Crystal; System; Functional; IP [eV]
PtS2; two-dimensional structure; r²SCAN; 6.64